Crystal  Space group  Case  Method  Remark  Result  experiment
YCoAl5  P4/mmm  neutral Y vacancy, 28-atom cell  r2SCAN  -  average outward displacement of the defect's nearest neighbors -0.105 angstrom; max. displacement of host atoms 0.138 angstrom  -
Zr2NiAl8  P4/mmm, no. 123  neutral V_Zr defect, calculated in a cell of 33 atoms  HSE12s  -  N(E) within ~0.4 eV of EF 0.287 states/eV per atom  -
Mg2In7  P-31m  (0001) surface, 21.9 Å film  r2SCAN  doubtful: the k-mesh, or the interpolation on it, may be too coarse  N(E) within ~0.2 eV of EF 0.336 states/eV per atom  -
Cd5S4Te  I-4m2  Br substituting for Te, 1 in 5  GAM  -  calculated largest eigenvalue gap in the neighborhood of the Fermi level 0.740 eV; calculated HOMO-LUMO gap 0.000 eV  CdS0.8Te0.2 (alloy, wurtzite, P63mc): optical gap 2.0 eV (film, direct allowed transition, optical transmission)
CoPtCu2  P4mm, no. 99  Ir_Pt defect, substituted fraction x = 1/8  r2SCAN  -  length of lattice vector a 2.685 angstrom; lattice parameter c 6.890 angstrom; average distance from the impurity site to the 12 nearest atoms 2.633 angstrom; lattice volume change on a per-atom basis -0.162 %  -
(0 1 0)-oriented ordered Cd0.2Hg0.8S0.2Se0.8 surface  Imm2, no. 44  6.5 Å thick film  PBEsol  -  specific surface energy 0.26 J/m2  -
Zr3SnO8  Immm, no. 71  -  HSE06  -  E_f -3.12 eV atom⁻¹  -
Sc3Ir2Co  P-3m1, no. 164  -  HSE06  doubtful: it includes the strain energy of another functional's geometry  E_f -1.02 eV atom⁻¹  -
TiV2Ta3Ge3  Amm2, no. 38  -  PBEsol  -  mean atomic volume 15.3 Å^3/atom  -
(0 0 1)-oriented AuAg4 surface  I4/mmm, no. 139  10.3 Å thick film  HSE06  -  calculated bandgap 0.00 eV  -
Co2PtRh12  I4/m, no. 87  -  PBEsol+DMFT  -  calculated bandgap 0.00 eV  -
GaBN2  P3m1  (11-20) surface, 7.2 Å film  r2SCAN  -  electron affinity (EA) 3.01 eV  -
Pd2PtB2  C2, no. 5  -  r2SCAN  -  bulk modulus 208 GPa  -
Ta4NbC5  I4/m  (001) surface, 6.7 Å film  r2SCAN  -  N(E) within ~0.2 eV of EF 0.313 states/eV per atom  -
La2Pd3AgP4  P-4m2, no. 115  neutral Pd_Ag defect, 40-site supercell, all Δμ = 0 relative to the elemental phases  PET-OMAD-S (machine-learned potential)  -  formation enthalpy -1.02 eV  -
(0 0 1)-oriented Cu2Al surface  I4_1/amd, no. 141  16.7 Å thick film  r2SCAN  -  workfunction 4.59 eV  -
(1 1 0)-oriented CaYPt2 surface  P4/mmm, no. 123  4.9 Å thick film  PBEsol  -  specific surface energy 0.97 J/m2  -
HfS2  R-3m  sheet, 3 layers  LDA  -  electron effective mass m* 0.42 mₑ  -
NiTeS  P3m1, no. 156  sheet, 2 layers thick  LDA  -  energy of cleavage 0.77 J/m2  -
ScTiP  P4/nmm, no. 129  neutral Ti_P defect, 48-site supercell, all Δμ = 0 relative to the elemental phases  PBEsol  -  formation enthalpy 5.54 eV  -
Ta5Nb4Pt  -  (110) film, about 9 Å thick ({110} on the underlying cubic axes), with Hf for the outermost Nb  BEEF-vdW  -  N(E) within ~0.2 eV of EF 1.296 states/eV per atom  -
Ga3Al5P2As6  R3m  Mg substituting for Al (site 4 of 5), 1 in 15  r²SCAN+D3(BJ)  -  substitutional energy 0.98 eV  -
Hf5Fe4Pd  P4/mmm, no. 123  -  r2SCAN  -  N(E) within ~0.2 eV of EF 0.340 states/eV per atom  -
(11-20)-oriented BaMnP2S8 surface  P-3, no. 147  8.7 Å thick film  HSE06  -  VBM depth below vacuum 5.96 eV  -
Ga2NAs  Cm, no. 8  neutral V_Ga defect (next to 2 N), 32-site supercell, all Δμ = 0 relative to the elemental phases  r2SCAN  -  formation enthalpy 1.54 eV  -
PdGeS2Te  C2/m, no. 12  -  r²SCAN+rVV10  doubtful  electron effective mass m* 0.62 mₑ  -
CaTi2O4-type magnesium chromite  -  S_O defect (next to 3 Cr and 2 Mg), substituted fraction x = 1/24  PBEsol  not the ground state  total magnetization of the cell 36 μ_B; largest atomic spin magnetic moment 2.524 μ_B  -
Be2SeTe  I-42d  -  PBEsol  doubtful  electron effective mass m* 0.33 mₑ  -
(1 1 0)-oriented RhPt3 surface  P4/mmm, no. 123  7.8 Å thick film  PBEsol  -  specific surface energy 2.34 J/m2  -
MgLi2SiSe3S  Cm  -  PBEsol  -  bulk modulus 40 GPa  -
B2 TiRu  Pm-3m, no. 221  Cd_Ti defect, substituted fraction x = 1/16  r²SCAN+SOC  -  N(E) within ~0.4 eV of EF 0.269 states/eV per atom  -
ordered BaMg0.5Zn1.5Ga2  C222, no. 21  Au_Zn defect (5-fold site), substituted fraction x = 1/9  PET-OMat-S (machine-learned potential)  -  substitutional energy -0.70 eV  -